DFT results

an N dangling bond (backed by two Si) near the interface of nitrided SiO2 on Si0.75Ge0.25(110) strained to Si (within Si0.75Ge0.25, 0.2 Å from interface no. 2) was studied in HSE06 (remark: one site in one model; one charge is only metastable; the defect moves or rebonds away from this site; this method failed its lab check on Si and SiC), where its (0/-1) charge transition level above the VBM of Si0.75Ge0.25 equals 1.11 eV, its CTL (0/-1) depth below the Si0.75Ge0.25 CBM equals -0.21 eV, its (0/-1) charge transition level above the VBM of amorphous SiO2 equals 5.01 eV and its (0/-1) charge transition level below the CBM of amorphous SiO2 equals 2.46 eV.